Computed values

hexagonal CuTeTl (P-6m2) by r²SCAN+rVV10 -> real part of the dielectric function at 633 nm 17, absorptive part ε2 of the complex permittivity for 633 nm light 2.8
hexagonal BCaNi3Pd (P6/mmm) by r2SCAN -> real part of the dielectric function at 633 nm -3.6, absorptive part ε2 of the complex permittivity for 633 nm light 21
monoclinic Ir7Ru3 (C2/m) by r2SCAN -> real part of the dielectric function at 633 nm -24, absorptive part ε2 of the complex permittivity for 633 nm light 42
Ca4SiAs (P4/mmm) by r2SCAN -> real part of the dielectric function at 633 nm 8.2, absorptive part ε2 of the complex permittivity for 633 nm light 4.3
tetragonal Ca2Ga3Ir4Mg (P-4m2) by r2SCAN -> real part of the dielectric function at 633 nm -2.1, absorptive part ε2 of the complex permittivity for 633 nm light 21
YGeS (I4/mmm) by r2SCAN -> real part of the dielectric function at 633 nm -2.4, absorptive part ε2 of the complex permittivity for 633 nm light 4.5
rhombohedral Au15In2Sr2 (R-3m) by r2SCAN -> real part of the dielectric function at 633 nm -10, absorptive part ε2 of the complex permittivity for 633 nm light 11
Sr2Mg3Cd (R-3m) by r2SCAN -> real part of the dielectric function at 633 nm -14, absorptive part ε2 of the complex permittivity for 633 nm light 6.4
monoclinic Ag6Ga5 (C2/m) by r2SCAN -> real part of the dielectric function at 633 nm -26, absorptive part ε2 of the complex permittivity for 633 nm light 19
monoclinic AuGaZn2 (P21/m) by r2SCAN -> real part of the dielectric function at 633 nm -14, absorptive part ε2 of the complex permittivity for 633 nm light 27
tetragonal HoNi10Si2 (P4/nmm) by r2SCAN -> real part of the dielectric function at 633 nm -5.5, absorptive part ε2 of the complex permittivity for 633 nm light 23
orthorhombic Au4Y2Zn5 (Fmmm) by r2SCAN -> real part of the dielectric function at 633 nm -11, absorptive part ε2 of the complex permittivity for 633 nm light 21